Calculated properties

crystal & symmetry & case & theory & remark & result & experimental value \\
\hline
Li2PtH4 & I4/mmm & - & DFT (PBE) & - & V/N 9.6 Å³/atom & - \\
8H-ZnS & - & - & PBEsol+D3 & - & calculated lowest direct bandgap 2.424 eV & band gap = 3.83 eV (8H) \\
SnGe & Pmma & - & DFT (r2SCAN) & - & average DOS within approximately ±0.4 eV of the Fermi level 0.088 states/eV per atom & - \\
KCoF$_3$ & P4/mmm & - & LDA+U & - & net magnetic moment μ 0.00 Bohr magnetons per atom & - \\
HgZnSTe & P3m1 & - & PET-OMAD-S+D3(BJ) (machine-learned potential) & - & V/N 25.4 Å³/atom & - \\
W$_6$MoN$_7$ & P-6m2 & (11-20)-plane biaxial strain: +2% & optB86b-vdW & - & average DOS within approximately ±0.4 eV of the Fermi level 0.540 states/eV per atom & - \\
InAlO$_3$ & R-3 & - & SevenNet-0 (machine-learned potential) & - & V/N 10.9 Å³/atom & - \\
Hg$_2$SSe & Cm & - & DFT (PBE) & doubtful: it includes the strain energy of another functional's geometry & heat of formation -0.20 eV atom⁻¹ & - \\
Ru3NiSi4 & Pm & - & SevenNet-0 (machine-learned potential) & - & Hill-averaged shear modulus G$_H$ 58.44 GPa; Hill Young's modulus E$_H$ 158.7 GPa & - \\
Li$_3$SrScTe$_4$ & P-43m & - & DFT (PBE) & - & static ε$_r$ 9.8 & - \\
Ba$_2$BiTaO$_6$ & Pmm2 & under uniaxial strain of +3% in the [001] direction, other dimensions fixed & GLLB-SC & doubtful & orientationally averaged effective hole mass (harmonic average) 1.268 mₑ & - \\
Nb$_4$AsP$_3$ & Cc & Cc ordering, 38% unlike pairs & DFT (PBE) & doubtful: it includes the strain energy of another functional's geometry & ΔE relative to the C2 configuration -5.375 meV/atom & - \\
Au6In4SnBi & C2/m & -3.6% biaxial strain in the (010) plane & DFT (PBE) & - & V/N 23.1 Å³/atom & - \\
Sr$_3$MgNb$_2$O$_9$ & P-3m1 & - & DFT (PBE) & - & V/N 13.2 Å³/atom & - \\
Ca$_3$ZnO$_4$ & Pm-3m & - & DFT (r2SCAN) & - & a-axis length 4.695 Å; theoretical density 4.006 g cm⁻³; average nearest-neighbour interatomic distance 2.347 Å & - \\
BaSrRu2O6 & Imm2 & -0.8% biaxial strain in the (001) plane & DFT (PBE) & - & calculated band gap E$_g$ 0.00 eV & - \\